At the r²SCAN level, Ga-site Si (Si<sub>Ga</sub>) in In<sub>2</sub>GaP<sub>3</sub> (space group No. 31) (1 in 4) shows a unit cell dimension a of 4.134 angstrom, a b lattice parameter of 12.22 angstrom, a c lattice constant of 5.636 angstrom, a mean distance between the dopant and its 4 nearest neighbours of 2.315 angstrom and a ΔV/V (per-atom volumes) of -0.350 %. At the PBEsol level, neutral H at an interstitial site (H<sub>i</sub>) in Sc<sub>3</sub>SiSe<sub>2</sub> (space group No. 15) (36-atom cell) shows a density of states within about 0.4 eV of the Fermi energy of 0.328 states/eV per atom. According to revM06, N-site F (F<sub>N</sub>) (site 1 of 2) in orthorhombic ZnGeN<sub>2</sub> (1 in 16) has a calculated maximum bandgap in the neighbourhood of the Fermi energy of 4.901 eV and a calculated HOMO-LUMO energy gap ΔE<sub>HL</sub> of 4.901 eV. As measured, undoped ZnGeN2 (orthorhombic, Pna21) has a band gap of 3.3 eV (direct). According to MACE-MPA-0 (machine-learned potential), CaMgMo2O8 (space group P2) has a mean atomic volume of 12.4 Å³/atom. According to AM05, the point defect Hg_Na in Pb2AcNaS4 (space group I4/mmm, tetragonal) (sublattice concentration 1/4) has a calculated maximum bandgap in the neighbourhood of the Fermi energy of 0.292 eV and a calculated HOMO-LUMO energy gap ΔE<sub>HL</sub> of 0.000 eV. At the r²SCAN level, the (110) FeNiCu<sub>2</sub> surface (space group No. 99) (5.3 Å film) shows a magnetization M of 0.98 μ_B/atom. At the r²SCAN level, the neutral Nb vacancy (V<sub>Nb</sub>) (site 2 of 2) in Ti<sub>2</sub>Nb<sub>3</sub>CN<sub>4</sub> (space group No. 187) (40-atom cell) shows a density of states within about 0.4 eV of the Fermi energy of 0.422 states/eV per atom. According to r²SCAN, Hf-site Sb (Sb<sub>Hf</sub>) in SrHfO<sub>3</sub> (space group No. 167) (1 in 6) has a substitution energy E<sub>sub</sub> of 8.22 eV. At the TPSS level, V substituting for Ti in Ti2Al5 (space group I4/mmm) (1 in 10) shows a density of states within about 0.4 eV of the Fermi energy of 0.699 states/eV per atom. At the r²SCAN level, Bi<sub>2</sub>O<sub>2</sub>S (space group No. 58) shows a mean atomic volume of 18.1 Å³/atom. At the r²SCAN level, AgCu2AuSn2 (space group Cmcm) shows a unit cell dimension a of 5.842 angstrom, a b lattice parameter of 12.65 angstrom, a c lattice constant of 5.911 angstrom, a density of 10.18 g/cm³, a nearest-neighbor distance averaged over all atoms of 2.697 angstrom and a minimum distance between any two atoms of 2.652 angstrom. According to WC, Cl substituting for O (site 3 of 3) in Lu2Ge2O7 (space group C2/m) (1 in 21) has a total spin magnetic moment of the cell of 1 Bohr magnetons and a max. atomic spin moment m<sub>s</sub> of 0.412 Bohr magnetons. According to vdW-DF-C09, Rh<sub>3</sub>CuAl<sub>4</sub> (space group No. 47) has a density of states within about 0.4 eV of the Fermi energy of 0.361 states/eV per atom. At the BEEF-vdW level, the (100) surface of TaW5 (space group C2/m) (4.8 Å film) shows a work function φ of 4.41 eV. At the r2SCAN+SOC level, Ta-site Hf (Hf<sub>Ta</sub>) (site 2 of 2) in ordered Zr<sub>0.5</sub>Ti<sub>0.5</sub>TaSi<sub>4</sub> (space group No. 25) (1 in 8) shows a density of states within about 0.4 eV of the Fermi energy of 0.366 states/eV per atom. At the r2SCAN+D3(BJ) level, a nanosheet of SbSe<sub>2</sub> (space group No. 164) (5 layers) shows a cleaving energy of 0.37 J m⁻². According to PBEsol, the (001) surface of Li9BiSb2 (space group Immm) (20.8 Å film) has a calculated band gap of 0.67 eV. According to HSE06, a neutral Ge-on-Pd antisite in Zr2PdGe2 (space group P4/mbm) (30-atom cell) has a density of states within about 0.4 eV of the Fermi energy of 0.330 states/eV per atom. According to r²SCAN, Zr<sub>4</sub>GaPN<sub>2</sub> (space group No. 187) has a mean atomic volume of 15.7 Å³/atom. According to r²SCAN, the (100) Pu<sub>2</sub>Ni<sub>2</sub>Sn surface (space group No. 127) (7.0 Å film) (remark: not the ground state) has a density of states within about 0.2 eV of the Fermi energy of 0.999 states/eV per atom, a near-E<sub>F</sub> spin polarization of 69.46 % and a max. atomic spin moment m<sub>s</sub> of 5.399 Bohr magnetons. At the r²SCAN level, TiMoSe3Te (space group P3m1) shows a density of states within about 0.4 eV of the Fermi energy of 0.351 states/eV per atom. According to HSE06, MgHgZn2S4 (space group Cm) has a density of 4.554 g/cm³, a nearest-neighbor distance averaged over all atoms of 2.388 angstrom, a unit cell dimension a of 14.73 angstrom, a b lattice parameter of 3.960 angstrom, a c lattice constant of 6.827 angstrom and an angle between the a and c axes of the conventional cell of 117.6 deg. At the r²SCAN level, Cu3AgCd2Si2S4Te4 (space group C2) shows a mean atomic volume of 24.1 Å³/atom. According to DD-r2SCANH, Mg2Mo3O8 (space group P63mc) (remark: doubtful: a label or description may not fit the structure that was computed) has a calculated maximum bandgap in the neighbourhood of the Fermi energy of 2.045 eV and a calculated HOMO-LUMO energy gap ΔE<sub>HL</sub> of 2.045 eV.